According to HSE, the (100) surface of YRuO3 in Pnma (8.7 Å film) has a max. atomic spin moment ms of 0.688 Bohr magnetons. According to r²SCAN, the (11-20) surface of RbCrSe2 in R-3m (5.7 Å film) has a max. atomic spin moment ms of 3.257 Bohr magnetons. At the r²SCAN level, the (010) surface of LaVOSe2 in C2/m (7.8 Å film) (remark: doubtful) shows a max. atomic spin moment ms of 2.185 Bohr magnetons. At the r²SCAN+rVV10 level, magnesium tin cobalt fluoride (MgSnCoF₆) in P312 shows a max. atomic spin moment ms of 2.696 Bohr magnetons. At the GGA-PBEsol level, the (100) surface of orthorhombic calcium ferrate(IV) (5.3 Å thick) shows a max. atomic spin moment ms of 2.780 Bohr magnetons. According to GGA-PBEsol, P-site Mo in chalcopyrite-type CuPN₂ (x_Mo = 6.25%) (remark: doubtful: differences from other cells or methods may come from unequal k-meshes, smearings or other settings) has a max. atomic spin moment ms of 0.497 Bohr magnetons. At the HSE level, rocksalt praseodymium monoxide shows a max. atomic spin moment ms of 2.253 Bohr magnetons. According to HSE, yttrium uranium oxide (YUO₄) in I4₁/amd has a max. atomic spin moment ms of 0.880 Bohr magnetons.